Calculated properties

CuCd2GaTe4 (I-42m) by r2SCAN+rVV10 shifted to the HSE06 gap => calculated excess of the optical onset over the energy gap 0.03 eV, direct absorption onset at α = 10 μm⁻¹ 2.25 eV, optical absorption coefficient for vertical transitions at a wavelength of 589 nm 7.1 per μm, η_max of an ideal 0.5 μm thick solar cell (direct transitions only) 31.8 %
BiAu3O6 (C2/m) by r2SCAN shifted to the HSE06 gap => calculated excess of the optical onset over the energy gap 0.47 eV, direct absorption onset at α = 10 μm⁻¹ 2.66 eV, optical absorption coefficient for vertical transitions at a wavelength of 589 nm 4.3 per μm, η_max of an ideal 0.5 μm thick solar cell (direct transitions only) 17.8 %